Calculated properties

1. NaInW2O8 in P2/c: DD-r2SCANH with spin-orbit coupling difference between the lowest direct and fundamental band gaps (E_dir − Eg) in DD-r2SCANH 0.03 eV
2. Ti2TaTl in Fm-3m: r2SCAN meta-GGA bulk modulus B0 121 GPa